DFT results

Ir3Ti5 (P4/mmm, tetragonal) by r2SCAN => resistivity from phonons at 300 K (in the basal plane) 36.08 μΩ cm, resistivity from phonons at 300 K (along c) 135.1 μΩ cm, electron-phonon coupling constant λ 0.555, electrons' mean free path at 300 K 5.657 nm
SnCuSr (P4/nmm, tetragonal) by r2SCAN => resistivity from phonons at 300 K (in the basal plane) 21.19 μΩ cm, resistivity from phonons at 300 K (along c) 222.3 μΩ cm, electron-phonon coupling constant λ 0.416, electrons' mean free path at 300 K 7.073 nm
AlZrSc2C (P4/mmm, tetragonal) by r2SCAN => resistivity from phonons at 300 K (in the basal plane) 28.08 μΩ cm, resistivity from phonons at 300 K (along c) 20.13 μΩ cm, electron-phonon coupling constant λ 0.207, electrons' mean free path at 300 K 8.858 nm
CuRu2NbW2 (P4mm, tetragonal) by PBEsol => resistivity from phonons at 300 K (in the basal plane) 26.41 μΩ cm, resistivity from phonons at 300 K (along c) 54.27 μΩ cm, electron-phonon coupling constant λ 1.194, electrons' mean free path at 300 K 2.563 nm
Co2CaGeP (I4mm, tetragonal), on the lattice of SrCo2GeP by PBEsol => resistivity from phonons at 300 K (in the basal plane) 33.57 μΩ cm, resistivity from phonons at 300 K (along c) 29.70 μΩ cm, electron-phonon coupling constant λ 0.396, electrons' mean free path at 300 K 5.292 nm
Zr2CO (R-3m, rhombohedral), +1% uniaxial strain along [0001], other dimensions held by r2SCAN => resistivity from phonons at 300 K (in the basal plane) 13.42 μΩ cm, resistivity from phonons at 300 K (along c) 46.74 μΩ cm, electron-phonon coupling constant λ 0.478, electrons' mean free path at 300 K 7.394 nm
RuIr3 (I4/mmm) by r2SCAN => resistivity from phonons at 300 K (in the basal plane) 5.778 μΩ cm, resistivity from phonons at 300 K (along c) 6.013 μΩ cm, electron-phonon coupling constant λ 0.472, electrons' mean free path at 300 K 7.380 nm
Zn3AgSc3Si2 (P-62m, hexagonal) by r2SCAN => resistivity from phonons at 300 K (in the basal plane) 33.33 μΩ cm, resistivity from phonons at 300 K (along c) 15.44 μΩ cm, electron-phonon coupling constant λ 0.134, electrons' mean free path at 300 K 14.56 nm
Sn2Ru2LaSr (P4mm, tetragonal) by r2SCAN (remark: doubtful) => resistivity from phonons at 300 K (in the basal plane) 102.6 μΩ cm, resistivity from phonons at 300 K (along c) 125.2 μΩ cm, electron-phonon coupling constant λ 0.410, electrons' mean free path at 300 K 2.563 nm
TiSi4TaC6 (P3m1) by PBEsol (remark: doubtful) => resistivity from phonons at 300 K (in the basal plane) 106.1 μΩ cm, resistivity from phonons at 300 K (along c) 2514 μΩ cm, electron-phonon coupling constant λ 0.539, electrons' mean free path at 300 K 2.809 nm
SnMo2C (P-6m2, hexagonal) by PBEsol (remark: doubtful: two programs disagree under PBEsol) => resistivity from phonons at 300 K (in the basal plane) 38.74 μΩ cm, resistivity from phonons at 300 K (along c) 72.87 μΩ cm, electron-phonon coupling constant λ 1.253
AlTi4 (I4/m, tetragonal) by r2SCAN (remark: doubtful) => resistivity from phonons at 300 K (in the basal plane) 102.9 μΩ cm, resistivity from phonons at 300 K (along c) 146.3 μΩ cm, electron-phonon coupling constant λ 0.796, electrons' mean free path at 300 K 1.274 nm
SnSc4N2Se (P-6m2, hexagonal), on the lattice of Sc4SnC2Se by PBEsol => resistivity from phonons at 300 K (in the basal plane) 20.23 μΩ cm, electron-phonon coupling constant λ 0.306, electrons' mean free path at 300 K 6.734 nm
Cu2LaBaSb2 (P-3m1, trigonal) by r2SCAN (remark: doubtful) => resistivity from phonons at 300 K (in the basal plane) 83.59 μΩ cm, resistivity from phonons at 300 K (along c) 3055 μΩ cm, electron-phonon coupling constant λ 0.443, electrons' mean free path at 300 K 2.941 nm
ZnAg2Au (I4/mmm, tetragonal), on the lattice of AuCu2Zn by PBEsol => resistivity from phonons at 300 K (in the basal plane) 2.744 μΩ cm, resistivity from phonons at 300 K (along c) 2.779 μΩ cm, electron-phonon coupling constant λ 0.199, electrons' mean free path at 300 K 29.56 nm
ZnNiPtAg (I-4m2, tetragonal) by r2SCAN => resistivity from phonons at 300 K (in the basal plane) 6.206 μΩ cm, resistivity from phonons at 300 K (along c) 5.205 μΩ cm, electron-phonon coupling constant λ 0.207, electrons' mean free path at 300 K 16.24 nm
LaSi2Al2 (I4/mmm, tetragonal), on the lattice of LaGa2Al2 by PBEsol => resistivity from phonons at 300 K (in the basal plane) 39.61 μΩ cm, resistivity from phonons at 300 K (along c) 20.90 μΩ cm, electron-phonon coupling constant λ 0.844, electrons' mean free path at 300 K 4.199 nm
RhMoZr2 (P4/mmm, tetragonal) by r2SCAN => resistivity from phonons at 300 K (in the basal plane) 27.92 μΩ cm, resistivity from phonons at 300 K (along c) 30.81 μΩ cm, electron-phonon coupling constant λ 0.580, electrons' mean free path at 300 K 4.902 nm
Zr2HfC2 (R-3m, rhombohedral) by r2SCAN => resistivity from phonons at 300 K (in the basal plane) 17.43 μΩ cm, resistivity from phonons at 300 K (along c) 36.52 μΩ cm, electron-phonon coupling constant λ 0.199, electrons' mean free path at 300 K 10.20 nm
AlNb2TiC2 (P6_3/mmc, hexagonal) by r2SCAN => resistivity from phonons at 300 K (in the basal plane) 15.78 μΩ cm, resistivity from phonons at 300 K (along c) 60.25 μΩ cm, electron-phonon coupling constant λ 0.275, electrons' mean free path at 300 K 9.544 nm
ZnSc3O (P6_3/m, hexagonal) by r2SCAN (remark: doubtful) => resistivity from phonons at 300 K (in the basal plane) 187.4 μΩ cm, resistivity from phonons at 300 K (along c) 152.9 μΩ cm, electron-phonon coupling constant λ 0.516, electrons' mean free path at 300 K 1.452 nm
Pt (P6_3/mmc, hexagonal) by PBEsol => resistivity from phonons at 300 K (in the basal plane) 13.77 μΩ cm, resistivity from phonons at 300 K (along c) 30.94 μΩ cm, electron-phonon coupling constant λ 0.674, electrons' mean free path at 300 K 3.410 nm; vs measured: Pt (Fm-3m): resistivity = 10.5 μΩ cm (bulk), resistivity = 10.7 μΩ cm (bulk value), electron–phonon coupling constant = 0.6 (empirical, from tunnelling, Tc and specific heat)
GaPdRh2 (I4/mmm, tetragonal) by r2SCAN => resistivity from phonons at 300 K (in the basal plane) 50.93 μΩ cm, resistivity from phonons at 300 K (along c) 58.31 μΩ cm, electron-phonon coupling constant λ 0.846, electrons' mean free path at 300 K 2.428 nm
MoW2TaP4 (P3m1, trigonal) by r2SCAN => resistivity from phonons at 300 K (in the basal plane) 21.00 μΩ cm, resistivity from phonons at 300 K (along c) 15.62 μΩ cm, electron-phonon coupling constant λ 0.331, electrons' mean free path at 300 K 7.613 nm